Simulation summary

insertion TiI₄(g) + SiF₂(g) → Ti(SiF₂I)I₃(g) by ωB97X-D3(BJ) -> titanium–iodine distance across the broken bond in the product 4.07 Å, Ti–I Mayer bond order in the product (broken bond) 0.07, Si-I Mayer BO (bond formed, product) 1.16
the transition state of the gas-phase ligand exchange TiI4 + Ga(CH3)3 → Ti(CH3)I3 + Ga(CH3)2I, singlet path, step 2 of 2 by ωB97X-D3(BJ) -> Ti–I distance (bond broken in the reaction) 2.90 Å, Mayer bond order of the Ti–I bond broken in the reaction 0.53, Ga–C distance (bond broken in the reaction) 2.67 Å, Mayer bond order of the Ga–C bond broken in the reaction 0.14, r_Ti–C (bond formed during the reaction) 2.11 Å, Mayer bond order (MBO) of the Ti–C bond created during the reaction 1.07
the gas-phase ligand exchange Ti(CH3)2I2 + Al(CH3)3 → Ti(CH3)3I + Al(CH3)2I by ωB97X-D3(BJ) -> reacting Ti-I bond length in reactant 1 2.53 Å, Ti-I Mayer BO (reacting bond, reactant 1) 1.17, Hirshfeld stockholder charge of the first reactant's titanium atom 0.37 e, length of the reacting Al–C bond in the second reactant 1.96 Å, BO_Mayer(Al–C) of the reacting bond in reactant 2 1.05, net atomic charge of Al in the second reactant from Hirshfeld analysis 0.59 e